{"formula": "trigonal Hf2NiCu3Al2", "sg": "No. 156", "case": "(11-20) facet, film thickness 6.2 Å", "xc": "vdW-DF", "density of states N(E) averaged over approximately E_F ± 0.2 eV [states/eV per atom]": 0.707}
{"formula": "V2WCr3", "sg": "Cmmm", "case": "(100) surface, 4.1 Å film", "xc": "rMS-RPBEl", "remark": "doubtful: it includes the strain energy of another functional's geometry", "surface energy per unit area [J/m²]": 3.3}
{"formula": "NbOBr2", "case": "substitutional Sb impurity at the Nb site in a sheet, 1 of 8 replaced", "xc": "r²SCAN", "substitution energy [eV]": 4.5}
{"formula": "rhombohedral HfTiV2N4", "sg": "No. 160", "case": "(11-20) facet, film thickness 6.0 Å", "xc": "r²SCAN+SOC", "density of states N(E) averaged over approximately E_F ± 0.2 eV [states/eV per atom]": 0.549}
{"formula": "orthorhombic In2GaAs2Sb", "sg": "No. 25", "case": "substitutional Sn impurity at the Ga site (next to 4 As), 1 of 4 replaced", "xc": "HSE06", "substitution energy [eV]": 1.0}
{"formula": "SrCu2SnSb2", "sg": "P-3m1", "case": "neutral Sn-on-Sr antisite, 24-atom cell, from the pure elements", "xc": "HSE06", "remark": "doubtful: it includes the strain energy of another functional's geometry", "ΔE_f [eV]": 2.9}
{"formula": "monoclinic CrAs2", "sg": "No. 12", "case": "(100) facet, film thickness 15.3 Å", "xc": "r²SCAN", "density of states N(E) averaged over approximately E_F ± 0.2 eV [states/eV per atom]": 0.497, "spin polarization near the Fermi level [%]": 10.23, "maximum site-projected spin moment [Bohr magnetons]": 2.609}
{"formula": "tetragonal Ti2WSi2", "sg": "No. 127", "case": "(101) facet, film thickness 10.6 Å", "xc": "LDA", "workfunction [eV]": 4.2}
{"formula": "monoclinic In3Ga4AsSb6", "sg": "No. 8", "case": "neutral In-site vacancy (site 1 of 3), relative to the pure elements, supercell of 42 atoms", "xc": "r²SCAN+rVV10", "remark": "doubtful: it includes the strain energy of another functional's geometry", "ΔE_f [eV]": 2.1}
{"formula": "orthorhombic BaBi2O6", "sg": "No. 70", "case": "(010) facet, film thickness 4.0 Å", "xc": "r²SCAN+rVV10", "conduction band minimum below the vacuum level [eV]": 5.1}
{"formula": "orthorhombic SrS2O", "sg": "No. 41", "xc": "r²SCAN", "remark": "doubtful", "hole eff. mass (directional harmonic avg.) [m0]": 1.037}
{"formula": "Sn2MnTe4", "sg": "C2/m", "case": "(100) surface, 13.5 Å film", "xc": "HSE12", "calculated band gap [eV]": 0.0}
{"formula": "trigonal Ag8Cu", "sg": "No. 162", "case": "neutral Cu antisite on the Ag site (next to 9 Ag and 3 Cu), calculated in a cell of 27 atoms", "xc": "r²SCAN", "remark": "doubtful", "density of states N(E) averaged over approximately E_F ± 0.4 eV [states/eV per atom]": 0.294}
{"formula": "tetragonal KTlCl4", "sg": "No. 88", "case": "(001) facet, film thickness 15.1 Å", "xc": "r²SCAN", "surface energy per unit area [J/m²]": 0.1}
{"formula": "orthorhombic In5Al", "sg": "No. 69", "case": "substitutional Ge impurity at the Al site, 1 of 4 replaced", "xc": "r²SCAN+SOC", "density of states N(E) averaged over approximately E_F ± 0.4 eV [states/eV per atom]": 0.417}
{"formula": "tetragonal Ba2Ca2P2O", "sg": "No. 139", "xc": "HSE06", "volumetric mass density [g/cm³]": 3.993, "mean nearest-neighbour distance [angstrom]": 2.696, "lattice parameter a [angstrom]": 4.646, "unit-cell parameter c [angstrom]": 16.67, "mean separation ⟨d⟩ between calcium and its 2 closest neighbors [angstrom]": 2.323}
{"formula": "tetragonal Hf4CuSi", "sg": "No. 124", "case": "neutral Hf-site vacancy, calculated in a cell of 24 atoms", "xc": "r²SCAN", "density of states N(E) averaged over approximately E_F ± 0.4 eV [states/eV per atom]": 0.894}
{"formula": "rhombohedral ZrPtNi3Pd", "sg": "No. 160", "xc": "EAM (force field)", "volume per atom [Å^3/atom]": 14}
{"formula": "monoclinic Mn2Al3Si2", "sg": "No. 8", "case": "(010) facet, film thickness 6.0 Å", "xc": "PBEsol", "surface energy per unit area [J/m²]": 1.9}
{"formula": "La6In2NF", "sg": "Fm-3m", "case": "Pb substituting for In, 1 in 8", "xc": "rev-vdW-DF2", "density of states N(E) averaged over approximately E_F ± 0.4 eV [states/eV per atom]": 0.674}
{"formula": "SrCaSn", "case": "(110) film, ca. 11 Å thick, outermost calcium exchanged for lead", "xc": "HSE06", "calculated band gap [eV]": 0.2}
{"formula": "cubic HfCoNiGa", "sg": "No. 216", "xc": "r²SCAN", "density of states N(E) averaged over approximately E_F ± 0.4 eV [states/eV per atom]": 0.279, "spin polarization near the Fermi level [%]": 21.86, "maximum site-projected spin moment [Bohr magnetons]": 1.483}
{"formula": "tetragonal CuPN2", "sg": "No. 122", "case": "substitutional Sn impurity at the P site, 1 of 10 replaced", "xc": "BEEF-vdW", "net spin magnetic moment per cell [Bohr magnetons]": 1, "maximum site-projected spin moment [Bohr magnetons]": 0.095}
{"formula": "triclinic InGaAl3P5", "sg": "No. 1", "case": "neutral Ga-site vacancy, relative to the pure elements, supercell of 40 atoms", "xc": "PBEsol", "remark": "doubtful", "ΔE_f [eV]": 4.5}
{"formula": "tetragonal Ir2RhGa4", "sg": "No. 139", "case": "substitutional Co impurity at the Rh site, 1 of 4 replaced", "xc": "BEEF-vdW", "remark": "doubtful: it includes the strain energy of another functional's geometry", "substitution energy [eV]": 0.9}
{"formula": "orthorhombic TiV3N2", "sg": "No. 74", "xc": "vdW-DF-cx", "remark": "doubtful: it includes the strain energy of another functional's geometry", "E_f [eV atom⁻¹]": -1.3}
{"formula": "orthorhombic Rb2ZrBr3Cl3", "sg": "No. 42", "xc": "PBEsol", "mean electronic dielectric constant ε_∞": 3.355, "zero-frequency electronic refractive index (directional average)": 1.832}
{"formula": "orthorhombic Co2Ni2GeSi3", "sg": "No. 42", "case": "(110) facet, film thickness 6.6 Å", "xc": "r²SCAN", "remark": "doubtful: it includes the strain energy of another functional's geometry", "surface energy per unit area [J/m²]": 1.2}
{"formula": "MgPtAl5", "sg": "P4/mmm", "case": "Zn substituting for Al (11-fold site), 1 in 20", "xc": "r²SCAN", "lattice parameter a [angstrom]": 4.230, "unit-cell parameter c [angstrom]": 6.734, "average distance from the impurity site to the 11 nearest atoms [angstrom]": 2.842, "change in average atomic volume [%]": -0.287}
{"formula": "monoclinic SrSiAs2O8", "sg": "No. 12", "xc": "SevenNet-l3i5+D3(BJ) (machine-learned potential)", "lowest optical phonon frequency at Γ (imaginary shown as negative) [cm^-1]": 42.76}
{"formula": "W2SeTe3", "case": "substitutional Mo impurity at the W site (next to 2 Se and 4 Te) in a sheet, 1 of 12 replaced", "xc": "PBEsol", "remark": "doubtful", "VBM depth below vacuum [eV]": 5.0}
{"formula": "trigonal Ga3Al3N4As2", "sg": "No. 156", "case": "neutral As-site vacancy (next to 3 Al and 1 Ga), calculated in a cell of 36 atoms", "xc": "HSE06", "density of states N(E) averaged over approximately E_F ± 0.4 eV [states/eV per atom]": 0.088}